| Crystal | Space group | System | Theory | Result |
|---|---|---|---|---|
| Sc2ZrNb2Sn2H8 | P4/mmm | (103) surface | r2SCAN meta-GGA | work function 4.00 eV |
| Bi3LaTe6 | C2/m | temperature: 900, bands: hse06, carriers: electrons, doping: 19 | strained cells' levels (r2SCAN, without spin-orbit coupling) | electrons' deformation potential 3.5 eV |
| GaCu3S4 | I-42m | - | r2SCAN meta-GGA | net magnetic moment 0.00 μB/atom |
| zincblende SnGe | - | - | r2SCAN+rVV10 | formation energy 0.03 eV/atom |
| Sc5N4 | R-3m | - | r2SCAN meta-GGA | volume 12.9 Å³/atom |
| Ga2Ni2CoGe | Amm2 | - | r2SCAN meta-GGA | net magnetic moment 0.00 μB/atom |
| CdMg3Sb8 | C222 | - | AMSET without the carriers' screening of phonons (r2SCAN's bands fitted to HSE06's, with spin-orbit coupling) | Seebeck coefficient with 10¹⁹ holes per cm³ at 600 K by AMSET 457 μV/K; rate at which polar phonons scatter holes in the pure crystal at 600 K 63.0 per ps |
| Hf4Zn4Cd2Ba7O21 | I-4m2 | temperature: 300 | r2SCAN meta-GGA | lattice thermal conductivity in r2SCAN at 300 K in the best direction 1.50 W/(m K); mean lattice thermal conductivity with one isotope of each element at 300 K by the Boltzmann equation in r2SCAN 1.47 W/(m K); share of the heat-carrying phonons' scattering that is by four-phonon collisions at 300 K by the Boltzmann equation in r2SCAN 9.5 %; free path beyond which half of the heat is carried at 300 K by the Boltzmann equation in r2SCAN 46.8 nm; lattice thermal conductivity along a at 300 K by the Boltzmann equation in r2SCAN 1.50 W/(m K); lattice thermal conductivity along b at 300 K by the Boltzmann equation in r2SCAN 1.50 W/(m K) |
| AlInTe2 | I-42d | - | HSE06+D3 | calculated least direct gap 1.97 eV; density 5.09 g/cm³; energy above competing phases 101 meV/atom |
| changchengite (IrBiS) | - | - | r2SCAN meta-GGA | volume 19.7 Å³/atom |
| Zr2Hf5N2 | C2/m | - | the Boltzmann equation for a metal (r2SCAN, scaled by Ziman's formula, with PBEsol's spin-orbit correction) | phonon-limited resistivity at 77 K by Ziman's formula 26.93 μΩ cm |
| (NO)(SO2)(BF4) | P1 | - | rev-vdW-DF2 | volume 15.2 Å³/atom |